First-principles data

| compound | theory | remark | result |
|---|---|---|---|
| interstitial H in amorphous InGaZnO4 (cooling rate of 270 × 10¹² K/s) | HISS | a learned potential made the glass; not checked against measurements; in r2SCAN it would probably ionise first at some sites | standard deviation over sites of the lowest single-hop barrier (charge -1, H moves among the metals) 0.37 eV |
| interstitial H in non-crystalline In-Zn oxide of metal ratio In:Zn = 1:2 | r2SCAN meta-GGA | a learned potential made the glass; not checked against measurements | standard deviation over sites of the lowest single-hop barrier (charge +1, the proton moves to another O) 0.25 eV |
| an O vacancy holding two H in amorphous In-Zn oxide (In:Zn = 1:3) | HSE06 (relaxed in HSE06) | a learned potential made the glass; not checked against measurements; in r2SCAN it would probably ionise first at some sites; a larger cell would probably lower r2SCAN's barrier at some sites | standard deviation over sites of the lowest single-hop barrier (charge 0, from two H on metals to one H on metal and a hydroxyl) 0.32 eV |
| vacant O site in amorphous In–Ga–Zn oxide (In:Ga:Zn = 2:1:3) | DD-PBE0 | a learned potential made the glass; not checked against measurements | standard deviation over sites of the lowest single-hop barrier (charge +2, the vacancy moves) 0.28 eV |
| interstitial H in non-crystalline In-Zn oxide of metal ratio In:Zn = 1:5 | r2SCAN meta-GGA | a learned potential made the glass; not checked against measurements | standard deviation over sites of the lowest single-hop barrier (charge +1, the proton moves to another O) 0.20 eV |
| interstitial H in non-crystalline Ga-Zn oxide of metal ratio Ga:Zn = 2:1 | HSE06 hybrid DFT | a learned potential made the glass; not checked against measurements | standard deviation over sites of the lowest single-hop barrier (charge +1, the proton moves to another O) 0.36 eV; standard deviation over sites of the lowest single-hop barrier (charge -1, from H on metal to a hydroxyl) 0.45 eV |
| interstitial H in non-crystalline In-Zn oxide of metal ratio In:Zn = 5:1 | DD-PBE0 | a learned potential made the glass; not checked against measurements; in r2SCAN it would probably ionise first at some sites; a larger cell would probably lower r2SCAN's barrier at some sites | standard deviation over sites of the lowest single-hop barrier (charge -1, H moves among the metals) 0.38 eV |
| interstitial H in amorphous Ga-Zn oxide (Ga:Zn = 5:1) | r2SCAN meta-GGA | a learned potential made the glass; not checked against measurements | standard deviation over sites of the lowest single-hop barrier (charge +1, the proton moves to another O) 0.20 eV; standard deviation over sites of the lowest single-hop barrier (charge -1, H moves among the metals) 0.33 eV; standard deviation over sites of the lowest single-hop barrier (charge -1, from H on metal to a hydroxyl) 0.33 eV |